First-principles data

r2SCAN run on CoSi2 (Fm-3m), Ni on Si's site, rich limits set by the pure elements or spontaneous vacancies, ignoring other compounds (remark: not checked against measurements) finished: E_sol(Ni), Co-rich, μ_Ni = E_bulk(Ni) = 0.57 eV, E_sol(Ni), Si-rich, μ_Ni = E_bulk(Ni) = 1.19 eV
PBEsol on r²SCAN geometries run on NiSi (Pnma), Zn on Ni's site (remark: not checked against measurements) finished: Zn impurity formation energy, referenced to bulk Zn and bulk Ni = 2.25 eV
PBEsol on rescaled r²SCAN geometries run on cubic tungsten (W) (#223), F–vacancy complex, the lowest of the inequivalent W sites, F next to 3 W, including the vacancy's formation, F taken from F2 gas (remark: not checked against measurements) finished: E_sol (no ZPE) = 2.54 eV, solution energy E_sol with r²SCAN ZPE = 2.57 eV
r²SCAN+rVV10 run on standard-density a-SiO2 network prepared by the bond-switch technique, one Ar atom, site of lowest insertion energy in one supercell, nearest atom of the unperturbed glass 3.22 Å from its center, tightest contact Ar–O 3.24 Å (remark: not checked against measurements; the glass is a bond-switching model) finished: dissolution energy (referenced to the free gas, negative if favorable) = -0.27 eV, change in zero-point energy on dissolution = 0.01 eV
HSE06 on r²SCAN geometries run on excess Y atom in non-crystalline Si4O5N2, charge state q = +1, electron chemical potential at midgap, average over the cells' most stable sites (remark: not checked against measurements; a learned potential made the glass) finished: dissolution energy with respect to a free Y atom = -6.05 eV
r²SCAN on r²SCAN+rVV10 geometries run on amorphous organosilicate dielectric (SiCOH) averaging 0.67 methyl groups per silicon atom (simulated as Si27C18O45H54), one N2 molecule, site of lowest insertion energy in one supercell, nearest atom of the unperturbed glass 2.82 Å from its center, tightest contact N–H 2.68 Å (remark: not checked against measurements; the glass is a bond-switching model) finished: dissolution energy (referenced to the free gas, negative if favorable) = -0.04 eV
r2SCAN run on cubic tantalum (Ta) (#229), nickel in an interstitial position (remark: not checked against measurements) finished: E_sol(Ni) vs. bulk Ni = 2.40 eV
optB86b-vdW on r²SCAN geometries run on tetragonal dimolybdenum nitride (Mo2N) (#141), gold-on-nitrogen substitution, rich limits from the elemental reference phases or the onset of spontaneous vacancy formation, neglecting secondary compound phases (remark: not checked against measurements; the host's order may not be its lowest; the perfect host can distort, which makes this less sure) finished: E_sol(Au), Mo-rich, μ_Au = E_bulk(Au) = 6.79 eV, E_sol(Au), N-rich, μ_Au = E_bulk(Au) = 7.29 eV